Relaxed structures from a DFT study of Ni on Ga's site at the P core of the Lomer edge dislocation in GaP (F-43m)

They can include metastable forms and reference structures, such as a clean host or a free molecule. Learned potentials proposed many of the starting structures, and made any amorphous part.

The defect in the dipole's cell (Ga279NiP280, charge -2, net moment 1 μB), relaxed in r2SCAN:
560
Lattice="19.1433 -19.3605 -1.9294 19.1434 19.3605 1.9258 0 0 15.4207" pbc="T T T"
Ga 19.16 -17.295 -0.008
P 17.365 -15.856 -0.003
P 21.186 -15.915 -0.002
Ga 19.66 -11.77 -0.001
Ga 23.498 -11.801 -0.002
Ga 15.907 -11.68 -0.004
Ga 12.148 -11.518 -0.005
P 25.496 -10.453 -0.002
P 21.597 -10.384 -0.002
P 10.21 -10.259 -0.002
P 14.077 -10.264 -0.002
P 17.819 -10.339 -0.002
Ga 8.293 -6.415 -0.001
Ga 12.119 -6.416 -0.001
Ga 15.873 -6.311 -0.002
Ga 19.598 -6.221 -0.002
Ga 23.466 -6.2 -0.002
Ga 27.413 -6.1 -0.003
Ga 31.319 -6.103 -0.003
P 10.206 -5.161 -0.001
P 6.457 -5.024 -0.001
P 13.955 -5.024 -0.001
P 17.659 -4.841 -0.002
P 21.474 -4.827 -0.002
P 25.368 -4.765 -0.003
P 33.333 -4.75 -0.003
P 29.368 -4.631 -0.003
Ga 8.994 -1.189 -0.001
Ga 11.416 -1.189 -0.001
Ga 5.317 -0.789 0
Ga 15.09 -0.789 -0.002
Ga 1.451 -0.706 0
Ga 18.949 -0.712 -0.002
Ga 22.841 -0.667 -0.002
Ga 26.816 -0.565 -0.003
Ga 35.808 -0.631 -0.003
Ni 32.004 -0.549 -0.003
P 31.539 -1.821 1.818
P 18.776 -18.644 1.92
Ga 21.395 -14.551 1.925
Ga 17.584 -14.51 1.921
P 23.407 -13.199 1.925
P 19.544 -13.135 1.927
P 15.831 -13.001 1.924
Ga 10.208 -8.969 1.925
Ga 14.068 -8.972 1.925
Ga 17.825 -9 1.925
Ga 21.605 -8.994 1.926
Ga 25.495 -9.017 1.924
Ga 29.356 -9.025 1.925
P 8.273 -7.706 1.927
P 12.142 -7.706 1.926
P 15.947 -7.626 1.926
P 19.691 -7.591 1.926
P 23.536 -7.609 1.925
P 27.423 -7.557 1.922
Ga 10.205 -3.881 1.926
Ga 6.572 -3.715 1.927
Ga 13.837 -3.716 1.926
Ga 17.467 -3.482 1.925
Ga 21.294 -3.449 1.925
Ga 25.253 -3.358 1.923
Ga 33.398 -3.313 1.916
Ga 29.474 -3.177 1.934
P 8.449 -2.429 1.926
P 11.962 -2.429 1.927
P 4.912 -2.129 1.927
P 15.496 -2.128 1.926
P 19.286 -2.065 1.925
P 23.151 -2.033 1.925
P 35.532 -2.028 1.916
P 27.175 -1.93 1.921
Ga 7.856 1.833 1.927
Ga 12.554 1.834 1.926
Ga 3.881 2.016 1.927
Ga 16.531 2.015 1.926
Ga 20.394 2.061 1.925
Ga 24.184 2.117 1.921
Ga 34.537 2.086 1.862
Ga 31.009 2.503 1.86
Ga 27.721 2.554 1.898
P 10.208 2.985 1.927
P 5.99 3.332 1.927
P 14.425 3.33 1.926
P 18.375 3.442 1.926
P 22.197 3.493 1.925
P 32.943 3.743 1.921
P 25.774 3.762 1.922
P 29.379 4.093 1.917
Ga 8.273 7.42 1.927
Ga 12.147 7.421 1.927
Ga 16.062 7.559 1.926
Ga 19.9 7.592 1.926
Ga 23.651 7.688 1.924
Ga 27.416 7.845 1.923
P 10.209 8.884 1.927
P 14.066 8.906 1.926
P 17.963 8.975 1.926
P 21.739 9.024 1.925
P 25.484 9.096 1.925
Ga 19.952 13.146 1.926
Ga 23.681 13.052 1.925
Ga 16.083 13.175 1.926
P 18.079 14.538 1.926
P 21.895 14.52 1.926
Ga 19.156 -17.304 3.849
P 17.355 -15.869 3.85
P 25.363 -4.768 3.85
P 33.332 -4.761 3.84
P 29.353 -4.659 3.846
Ga 35.839 -0.667 3.839
Ga 26.803 -0.58 3.839
Ga 31.892 -0.632 3.807
P 34.023 0.786 3.83
P 28.24 1.294 3.847
P 30.48 1.281 3.845
Ga 25.667 5.084 3.846
Ga 33.04 5.069 3.835
Ga 29.36 5.344 3.837
P 27.428 6.562 3.849
P 31.287 6.563 3.85
P 21.178 -15.919 3.852
Ga 19.658 -11.771 3.854
Ga 23.496 -11.803 3.852
Ga 15.906 -11.679 3.85
Ga 12.148 -11.517 3.85
P 25.494 -10.455 3.851
P 21.595 -10.385 3.853
P 10.21 -10.259 3.853
P 14.077 -10.264 3.853
P 17.818 -10.339 3.853
Ga 8.293 -6.416 3.854
Ga 12.119 -6.416 3.854
Ga 15.872 -6.311 3.854
Ga 19.596 -6.221 3.853
Ga 23.462 -6.202 3.852
Ga 27.396 -6.12 3.853
Ga 31.318 -6.119 3.856
P 10.206 -5.161 3.854
P 6.457 -5.024 3.854
P 13.954 -5.024 3.854
P 17.658 -4.84 3.853
P 21.472 -4.827 3.853
Ga 8.993 -1.189 3.854
Ga 11.415 -1.189 3.854
Ga 5.315 -0.789 3.854
Ga 15.09 -0.789 3.853
Ga 1.452 -0.711 3.851
Ga 18.95 -0.713 3.853
Ga 22.841 -0.669 3.85
P 7.422 0.515 3.854
P 12.987 0.515 3.854
P 3.513 0.667 3.854
P 16.895 0.667 3.853
P 20.773 0.714 3.853
P 24.662 0.786 3.851
Ga 10.208 4.454 3.854
Ga 6.152 4.717 3.854
Ga 14.263 4.716 3.854
Ga 18.163 4.81 3.853
Ga 21.978 4.853 3.852
P 8.249 5.971 3.854
P 12.168 5.97 3.854
P 16.152 6.159 3.853
P 20.016 6.222 3.853
P 23.728 6.363 3.851
Ga 14.068 10.345 3.854
Ga 17.951 10.37 3.853
Ga 21.73 10.366 3.853
Ga 25.489 10.39 3.852
P 23.61 11.734 3.853
P 12.14 11.801 3.853
P 16.022 11.755 3.851
P 19.864 11.772 3.853
Ga 18.243 15.923 3.85
Ga 22.08 15.881 3.853
P 20.262 17.297 3.851
P 18.776 -18.647 5.781
Ga 21.392 -14.554 5.78
Ga 17.577 -14.517 5.781
P 23.404 -13.201 5.779
P 19.539 -13.14 5.78
P 15.833 -12.998 5.781
Ga 10.207 -8.97 5.782
Ga 14.068 -8.973 5.781
Ga 17.823 -9 5.781
Ga 21.603 -8.995 5.78
Ga 25.49 -9.024 5.78
P 8.273 -7.707 5.782
P 12.141 -7.706 5.781
P 15.946 -7.626 5.781
P 19.69 -7.591 5.781
P 23.534 -7.61 5.779
P 27.417 -7.568 5.778
Ga 10.205 -3.881 5.782
Ga 6.572 -3.715 5.782
Ga 13.837 -3.715 5.782
Ga 17.467 -3.482 5.781
Ga 21.293 -3.451 5.78
Ga 25.239 -3.37 5.778
Ga 33.456 -3.377 5.776
Ga 29.371 -3.239 5.779
P 8.449 -2.429 5.781
P 11.961 -2.428 5.782
P 4.912 -2.129 5.782
P 15.496 -2.128 5.781
P 19.286 -2.064 5.781
P 23.15 -2.033 5.78
P 35.541 -2.032 5.775
P 27.162 -1.93 5.778
P 31.534 -1.933 5.785
Ga 7.853 1.832 5.782
Ga 12.554 1.834 5.781
Ga 3.877 2.013 5.782
Ga 16.531 2.014 5.781
Ga 20.393 2.06 5.78
Ga 24.181 2.116 5.778
Ga 34.514 2.1 5.758
Ga 27.707 2.567 5.772
Ga 31.001 2.559 5.765
P 10.207 2.985 5.781
P 5.986 3.331 5.782
P 14.425 3.33 5.781
P 18.375 3.441 5.781
P 22.196 3.493 5.781
P 25.763 3.769 5.779
P 32.942 3.766 5.777
P 29.356 4.116 5.777
Ga 8.271 7.418 5.782
Ga 12.147 7.419 5.781
Ga 16.063 7.558 5.781
Ga 19.9 7.591 5.78
Ga 23.652 7.687 5.779
Ga 27.417 7.844 5.776
P 10.208 8.882 5.78
P 14.066 8.904 5.78
P 17.964 8.974 5.78
P 21.739 9.024 5.78
P 25.485 9.095 5.779
Ga 19.953 13.144 5.78
Ga 23.681 13.051 5.78
Ga 16.088 13.166 5.778
P 18.079 14.537 5.778
P 21.895 14.52 5.78
Ga 19.156 -17.304 7.713
P 17.356 -15.869 7.712
P 21.178 -15.918 7.709
Ga 19.657 -11.772 7.707
Ga 23.494 -11.805 7.707
Ga 15.905 -11.679 7.712
Ga 12.147 -11.517 7.712
P 25.492 -10.458 7.707
P 21.594 -10.386 7.707
P 10.209 -10.259 7.71
P 14.076 -10.264 7.709
P 17.818 -10.339 7.709
Ga 8.293 -6.416 7.71
Ga 12.118 -6.416 7.709
Ga 15.872 -6.311 7.709
Ga 19.595 -6.221 7.708
Ga 23.458 -6.205 7.708
Ga 27.386 -6.131 7.708
Ga 31.321 -6.132 7.707
P 10.206 -5.161 7.709
P 6.457 -5.024 7.709
P 13.954 -5.024 7.709
P 17.658 -4.84 7.708
P 21.471 -4.827 7.708
P 25.361 -4.771 7.708
P 33.341 -4.776 7.708
P 29.348 -4.67 7.708
Ga 8.993 -1.189 7.709
Ga 11.415 -1.188 7.709
Ga 5.315 -0.79 7.71
Ga 15.09 -0.789 7.709
Ga 1.453 -0.714 7.71
Ga 18.95 -0.713 7.708
Ga 22.84 -0.67 7.708
Ga 35.849 -0.675 7.707
Ga 26.798 -0.582 7.708
Ga 31.906 -0.591 7.707
P 7.421 0.515 7.71
P 12.987 0.515 7.709
P 3.512 0.667 7.71
P 16.895 0.667 7.708
P 20.773 0.714 7.708
P 24.662 0.786 7.708
P 34.032 0.786 7.707
P 28.234 1.295 7.707
P 30.474 1.294 7.707
Ga 10.207 4.453 7.709
Ga 6.149 4.715 7.709
Ga 14.263 4.715 7.709
Ga 18.163 4.809 7.708
Ga 21.977 4.852 7.708
Ga 25.664 5.087 7.708
Ga 33.041 5.079 7.707
Ga 29.355 5.356 7.707
P 8.247 5.969 7.709
P 12.167 5.969 7.709
P 16.152 6.159 7.709
P 20.016 6.222 7.708
P 23.725 6.364 7.708
P 27.422 6.568 7.708
P 31.286 6.568 7.707
Ga 10.209 10.328 7.71
Ga 14.071 10.337 7.709
Ga 17.954 10.366 7.708
Ga 21.731 10.365 7.708
Ga 25.49 10.388 7.708
P 23.611 11.733 7.708
P 12.14 11.791 7.708
P 16.024 11.75 7.706
P 19.865 11.771 7.708
Ga 18.254 15.912 7.706
Ga 22.082 15.879 7.708
P 20.263 17.297 7.707
P 18.776 -18.644 9.641
Ga 21.395 -14.551 9.637
Ga 17.584 -14.51 9.641
P 23.407 -13.2 9.636
P 19.544 -13.135 9.634
P 15.831 -13.001 9.638
Ga 10.208 -8.969 9.638
Ga 14.068 -8.972 9.637
Ga 17.824 -9 9.637
Ga 21.603 -8.996 9.635
Ga 25.49 -9.024 9.635
P 8.273 -7.706 9.637
P 12.141 -7.706 9.637
P 15.947 -7.626 9.636
P 19.69 -7.591 9.636
P 23.534 -7.611 9.636
P 27.417 -7.568 9.637
Ga 10.205 -3.881 9.637
Ga 6.572 -3.715 9.637
Ga 13.837 -3.715 9.637
Ga 17.467 -3.482 9.636
Ga 21.293 -3.451 9.636
Ga 25.239 -3.371 9.637
Ga 33.456 -3.376 9.639
Ga 29.371 -3.239 9.636
P 8.449 -2.429 9.637
P 11.961 -2.428 9.637
P 4.912 -2.129 9.638
P 15.496 -2.128 9.636
P 19.286 -2.064 9.636
P 23.15 -2.033 9.637
P 35.541 -2.032 9.639
P 27.162 -1.93 9.638
P 31.534 -1.933 9.63
Ga 7.853 1.832 9.637
Ga 12.554 1.834 9.637
Ga 3.877 2.013 9.639
Ga 16.531 2.014 9.636
Ga 20.393 2.06 9.636
Ga 24.181 2.116 9.639
Ga 27.707 2.568 9.643
Ga 31.001 2.559 9.649
P 10.207 2.985 9.637
P 5.986 3.331 9.637
P 14.425 3.33 9.637
P 18.375 3.441 9.636
P 22.196 3.493 9.636
P 25.763 3.769 9.636
P 32.942 3.766 9.637
P 29.356 4.116 9.637
Ga 8.27 7.416 9.637
Ga 12.147 7.417 9.637
Ga 16.064 7.556 9.637
Ga 19.901 7.591 9.636
Ga 23.652 7.687 9.637
Ga 27.416 7.844 9.639
P 10.207 8.879 9.637
P 14.067 8.902 9.637
P 17.964 8.974 9.637
P 21.739 9.024 9.636
P 25.485 9.095 9.637
Ga 19.956 13.142 9.636
Ga 23.682 13.051 9.635
Ga 16.099 13.153 9.637
P 18.082 14.534 9.636
P 21.896 14.52 9.636
Ga 34.514 2.1 9.655
Ga 19.16 -17.295 11.57
P 17.365 -15.856 11.564
P 21.185 -15.915 11.563
Ga 19.66 -11.77 11.563
Ga 23.497 -11.802 11.564
Ga 15.907 -11.68 11.566
Ga 12.148 -11.518 11.567
P 25.495 -10.454 11.565
P 21.597 -10.384 11.563
P 10.21 -10.259 11.565
P 14.077 -10.264 11.564
P 17.819 -10.339 11.564
Ga 8.293 -6.416 11.565
Ga 12.119 -6.416 11.564
Ga 15.872 -6.311 11.564
Ga 19.597 -6.221 11.563
Ga 23.462 -6.203 11.564
Ga 27.396 -6.12 11.563
Ga 31.318 -6.119 11.56
P 10.206 -5.161 11.564
P 6.457 -5.024 11.565
P 13.955 -5.024 11.564
P 17.658 -4.841 11.564
P 21.472 -4.827 11.564
P 25.363 -4.769 11.565
P 33.332 -4.76 11.576
P 29.352 -4.659 11.569
Ga 8.993 -1.189 11.564
Ga 11.415 -1.189 11.565
Ga 5.315 -0.789 11.566
Ga 15.09 -0.789 11.564
Ga 1.452 -0.711 11.569
Ga 18.95 -0.713 11.564
Ga 22.841 -0.669 11.566
Ga 35.839 -0.667 11.575
Ga 26.803 -0.58 11.576
Ga 31.892 -0.632 11.607
P 7.422 0.515 11.565
P 12.987 0.515 11.564
P 3.513 0.667 11.566
P 16.895 0.667 11.564
P 20.772 0.714 11.564
P 24.662 0.786 11.565
P 34.023 0.787 11.583
P 28.24 1.294 11.567
P 30.48 1.281 11.57
Ga 10.208 4.453 11.565
Ga 6.151 4.716 11.565
Ga 14.264 4.716 11.564
Ga 18.163 4.809 11.564
Ga 21.978 4.853 11.565
Ga 25.667 5.084 11.569
Ga 33.04 5.069 11.579
Ga 29.36 5.345 11.578
P 8.248 5.97 11.565
P 12.168 5.97 11.565
P 16.153 6.159 11.565
P 20.016 6.222 11.564
P 23.728 6.363 11.564
P 27.428 6.562 11.566
P 31.287 6.563 11.565
Ga 10.209 10.328 11.564
Ga 14.071 10.337 11.564
Ga 17.953 10.366 11.565
Ga 21.731 10.365 11.564
Ga 25.489 10.39 11.564
P 23.611 11.734 11.563
P 12.14 11.791 11.566
P 16.023 11.75 11.568
P 19.865 11.771 11.565
Ga 18.254 15.912 11.566
Ga 22.082 15.879 11.564
P 20.263 17.297 11.565
P 18.778 -18.641 13.491
Ga 17.59 -14.506 13.491
Ga 21.398 -14.549 13.491
P 23.41 -13.198 13.491
P 19.549 -13.131 13.491
P 15.832 -13.002 13.492
Ga 10.208 -8.969 13.492
Ga 14.069 -8.973 13.492
Ga 17.825 -9 13.491
Ga 21.605 -8.994 13.491
Ga 25.496 -9.017 13.492
Ga 29.356 -9.025 13.49
P 8.273 -7.706 13.492
P 12.142 -7.706 13.492
P 15.947 -7.626 13.492
P 19.691 -7.591 13.491
P 23.536 -7.609 13.491
P 27.424 -7.557 13.494
Ga 10.205 -3.881 13.492
Ga 6.572 -3.714 13.492
Ga 13.837 -3.716 13.492
Ga 17.467 -3.482 13.491
Ga 21.294 -3.449 13.491
Ga 25.252 -3.359 13.492
Ga 33.398 -3.312 13.499
Ga 29.473 -3.177 13.481
P 8.449 -2.429 13.492
P 11.962 -2.429 13.492
P 4.912 -2.129 13.493
P 15.496 -2.128 13.492
P 19.286 -2.065 13.492
P 23.151 -2.033 13.492
P 35.532 -2.028 13.498
P 27.174 -1.93 13.495
Ga 7.856 1.833 13.493
Ga 12.554 1.834 13.492
Ga 3.881 2.016 13.494
Ga 16.531 2.015 13.492
Ga 20.394 2.061 13.492
Ga 24.184 2.117 13.496
Ga 27.72 2.554 13.516
P 10.208 2.985 13.492
P 5.99 3.332 13.493
P 14.425 3.33 13.492
P 18.375 3.442 13.492
P 22.197 3.493 13.492
P 32.942 3.743 13.494
P 25.774 3.762 13.493
P 29.378 4.094 13.497
Ga 8.272 7.419 13.493
Ga 12.147 7.419 13.492
Ga 16.063 7.558 13.492
Ga 19.9 7.591 13.492
Ga 23.652 7.688 13.492
Ga 27.416 7.844 13.493
P 10.209 8.882 13.493
P 14.066 8.904 13.493
P 17.963 8.974 13.493
P 21.739 9.024 13.491
P 25.484 9.096 13.491
Ga 19.953 13.144 13.493
Ga 23.681 13.052 13.491
Ga 16.088 13.166 13.496
P 18.079 14.537 13.495
P 21.895 14.52 13.492
P 31.539 -1.82 13.597
Ga 34.537 2.087 13.551
Ga 31.009 2.504 13.553
P 7.424 0.515 15.42
P 12.987 0.516 15.419
P 3.516 0.668 15.421
P 16.894 0.667 15.419
P 20.771 0.714 15.419
P 24.661 0.783 15.419
P 33.956 0.759 15.417
P 30.563 1.137 15.417
P 28.288 1.27 15.417
Ga 10.209 4.454 15.42
Ga 6.153 4.717 15.42
Ga 14.264 4.716 15.42
Ga 18.163 4.81 15.419
Ga 21.978 4.853 15.419
Ga 25.666 5.084 15.418
Ga 33.041 5.063 15.418
Ga 29.359 5.344 15.418
P 8.25 5.971 15.42
P 12.168 5.971 15.42
P 16.152 6.16 15.42
P 20.016 6.223 15.419
P 23.727 6.363 15.418
P 27.427 6.562 15.418
P 31.289 6.561 15.418
Ga 14.068 10.345 15.42
Ga 17.951 10.37 15.42
Ga 21.73 10.366 15.419
Ga 25.489 10.39 15.418
P 23.61 11.734 15.418
P 12.14 11.801 15.421
P 16.022 11.755 15.422
P 19.864 11.772 15.42
Ga 18.243 15.923 15.422
Ga 22.08 15.881 15.42
P 20.262 17.297 15.421
